r2SCAN run on beta′-AgMg finished: mean density of states in a window of roughly ±0.2 eV centred on EF = 0.269 states/eV per atom, Fermi velocity averaged over the Fermi surface = 13.27 10⁵ m/s, G_VRH = 32.74 GPa, Young's modulus E in the Hill approximation = 85.21 GPa, elastic stiffness constant C11 = 91.31 GPa, elastic stiffness constant C12 = 61.46 GPa; vs measured: C11 = 84 GPa (B2, single crystal, 298 K), C12 = 56 GPa (B2, single crystal, 298 K)
TPSS run on RuTiBa₂O₆ (P4/mmm), ε_biax = -1.5% in the (001) plane finished: mean density of states in a window of roughly ±0.2 eV centred on EF = 0.305 states/eV per atom, spin polarization near the Fermi level = 24.72 %
revPBE run on MoCrNb (P3m1), keeping the NbWMo lattice finished: mean density of states in a window of roughly ±0.2 eV centred on EF = 0.676 states/eV per atom, Fermi velocity averaged over the Fermi surface = 5.562 10⁵ m/s
SCAN run on Zr₂HfLi (Pmm2) finished: mean density of states in a window of roughly ±0.2 eV centred on EF = 1.159 states/eV per atom, Fermi velocity averaged over the Fermi surface = 2.536 10⁵ m/s
LDA run on CoSc₃BC₃ (Cm), under uniaxial strain of +0.75% in the [100] direction finished: mean density of states in a window of roughly ±0.2 eV centred on EF = 0.441 states/eV per atom, strain-induced change in total energy = 0.429 meV per atom, tension-positive uniaxial stress = 2.136 GPa
RPBE run on Re2Zn (I4/mmm), on the lattice of Re2Al finished: mean density of states in a window of roughly ±0.2 eV centred on EF = 0.498 states/eV per atom, Fermi velocity averaged over the Fermi surface = 4.648 10⁵ m/s
PBEsol run on MnCoPtNi (Pmm2), +0.5% biaxial strain in the (100) plane finished: mean density of states in a window of roughly ±0.2 eV centred on EF = 1.097 states/eV per atom, Fermi velocity averaged over the Fermi surface = 2.355 10⁵ m/s, spin polarization near the Fermi level = -16.62 %, largest single-site spin moment (m_max) = 3.223 μ_B, strain-induced change in total energy = 0.576 meV per atom, mean in-plane stress σ∥ (positive = tensile) = 2.058 GPa
LDA run on WC-type vanadium mononitride (remark: doubtful) finished: mean density of states in a window of roughly ±0.2 eV centred on EF = 0.159 states/eV per atom
LDA run on CuNb (P6₃/mmc) (remark: doubtful) finished: mean density of states in a window of roughly ±0.2 eV centred on EF = 0.632 states/eV per atom
r2SCAN run on ordered Zr₀.₅Ti₀.₅Se₂ (I4̄m2), ε_biax = +4.5% in the (001) plane (remark: doubtful) finished: mean density of states in a window of roughly ±0.2 eV centred on EF = 0.100 states/eV per atom
LAK run on AlMn₂Sb (P2₁), keeping the Mn₂AlAs lattice finished: mean density of states in a window of roughly ±0.2 eV centred on EF = 0.449 states/eV per atom, spin polarization near the Fermi level = -16.65 %, largest single-site spin moment (m_max) = 2.690 μ_B
AM05 run on ordered Sb₀.₅P₁.₅AsGa₂ (R3m) finished: mean density of states in a window of roughly ±0.2 eV centred on EF = 0.226 states/eV per atom
PBEsol run on Zn₃CrAs₂Cl₂ (Cmm2), applied [010]–[001] shear of +4.5% finished: mean density of states in a window of roughly ±0.2 eV centred on EF = 0.246 states/eV per atom, spin polarization near the Fermi level = 83.72 %, largest single-site spin moment (m_max) = 3.303 μ_B, strain-induced change in total energy = 3.233 meV per atom, shear stress component = 1.170 GPa
rev-vdW-DF2 run on Al₅Ni₄Pt (P4/mmm) finished: mean density of states in a window of roughly ±0.2 eV centred on EF = 0.410 states/eV per atom
PBE run on Pd₂CoFe (Fm3̄m) finished: mean density of states in a window of roughly ±0.2 eV centred on EF = 1.441 states/eV per atom, Fermi velocity averaged over the Fermi surface = 2.276 10⁵ m/s, spin polarization near the Fermi level = -86.49 %, largest single-site spin moment (m_max) = 3.070 μ_B
r2SCAN run on CuAl₂Co₅ (P3m1) finished: mean density of states in a window of roughly ±0.2 eV centred on EF = 0.666 states/eV per atom, spin polarization near the Fermi level = -54.53 %, largest single-site spin moment (m_max) = 1.918 μ_B